{"compound": "wurtzite BP", "space_group": "P63mc", "method": "GFN1-xTB (tight binding)", "min. optical phonon freq. at Γ (imag. as negative) [cm-1]": 191.6}
{"compound": "AlB2As3", "space_group": "I-4m2", "system": "at 10 GPa", "method": "PBEsol", "min. optical phonon freq. at Γ (imag. as negative) [cm-1]": 83.71}
{"compound": "Ru3Ta", "space_group": "No. 194", "method": "PBEsol", "min. optical phonon freq. at Γ (imag. as negative) [cm-1]": 50.44}
{"compound": "Cu3Sc2Ca", "space_group": "No. 123", "method": "PBEsol", "min. optical phonon freq. at Γ (imag. as negative) [cm-1]": 79.83}
{"compound": "SiN2", "space_group": "Pa-3", "system": "-2% uniaxial strain along [111]", "method": "r²SCAN", "min. optical phonon freq. at Γ (imag. as negative) [cm-1]": 422.5, "average high-frequency dielectric constant": 5.164, "static refractive index n(0) averaged over directions": 2.272, "extraordinary minus ordinary refractive index": -0.026}
{"compound": "Ti2Te", "space_group": "No. 194", "system": "fixed Pt2Te cell", "method": "r²SCAN", "min. optical phonon freq. at Γ (imag. as negative) [cm-1]": 82.61}
{"compound": "cristobalite-type boron arsenate", "system": "+2.4% biaxial strain parallel to (110), zero out-of-plane strain", "method": "PET-MAD-S 1.6 (machine-learned potential)", "min. optical phonon freq. at Γ (imag. as negative) [cm-1]": 197.9}
{"compound": "h-boron nitride", "space_group": "No. 194", "system": "-1.5% strain applied along the [1-100] axis", "method": "rVV10", "min. optical phonon freq. at Γ (imag. as negative) [cm-1]": 45.02}
{"compound": "Mg2STe", "space_group": "No. 156", "method": "PBEsol", "min. optical phonon freq. at Γ (imag. as negative) [cm-1]": 60.40, "lattice thermal conductivity at 300 K, averaged over x, y and z [W m-1 K-1]": 8.601, "lattice thermal conductivity perpendicular to the c axis at 300 K [W m-1 K-1]": 9.294, "lattice contribution to the c-axis thermal conductivity at 300 K [W m-1 K-1]": 7.214, "mean κ_lat of the monoisotopic crystal at T = 300 K [W m-1 K-1]": 8.912}
{"compound": "Sr3CaS4", "space_group": "No. 123", "system": "+3% biaxial strain parallel to (100), zero out-of-plane strain", "method": "r²SCAN", "min. optical phonon freq. at Γ (imag. as negative) [cm-1]": 63.49, "average high-frequency dielectric constant": 4.252, "static refractive index n(0) averaged over directions": 2.062}
{"compound": "TaVSi2Sb2", "space_group": "P4mm", "method": "r²SCAN", "min. optical phonon freq. at Γ (imag. as negative) [cm-1]": 111.6}
{"compound": "BiGd2O2", "space_group": "No. 139", "system": "+2% biaxial strain parallel to (001), zero out-of-plane strain", "method": "CHGNet 0.3.0 (machine-learned potential)", "min. optical phonon freq. at Γ (imag. as negative) [cm-1]": 24.82}